Within r2SCAN+rVV10 and r2SCAN, La<sub>2</sub>GeI<sub>2</sub> [R-3m, rhombohedral] is found to have an electron Fröhlich parameter α<sub>e</sub> of 1.20, a polaron binding energy E<sub>pol</sub> (electron) of 25 meV, an electron-polaron mass m<sub>pol</sub> of 0.64 m0 and a mean polar LO phonon energy of 20 meV.
Hf<sub>2</sub>ZrNi<sub>4</sub>Sb<sub>4</sub> [I-42m, tetragonal] was studied in r2SCAN, where its electron Fröhlich parameter α<sub>e</sub> equals 0.216, its polaron binding energy E<sub>pol</sub> (electron) equals 6.5 meV, its electron-polaron mass m<sub>pol</sub> equals 0.91 m0 and its mean polar LO phonon energy equals 30 meV.
Na<sub>2</sub>TiF<sub>6</sub> [P321, trigonal] was studied in r2SCAN, where its electron Fröhlich parameter α<sub>e</sub> equals 26.5 and its mean polar LO phonon energy equals 49 meV.
Within r2SCAN, Zn<sub>2</sub>GaO<sub>2</sub>N [Cmc2<sub>1</sub>, orthorhombic] is found to have an electron Fröhlich parameter α<sub>e</sub> of 0.662, a polaron binding energy E<sub>pol</sub> (electron) of 48 meV, an electron-polaron mass m<sub>pol</sub> of 0.21 m0, a hole–LO-phonon Fröhlich coupling α<sub>h</sub> of 2.07, a hole-polaron binding energy E<sub>b</sub> of 153 meV and a polaron effective mass m<sub>p</sub>* (holes) of 2.8 m0.